Computed values

According to r2SCAN meta-GGA, AlSnSr [P3m1, trigonal] has a magnetic moment of 0.00 μ_B/atom.

According to DFT (PBE), Mn2O3Br [R-3m] has a magnetic moment of 0.67 μ_B/atom.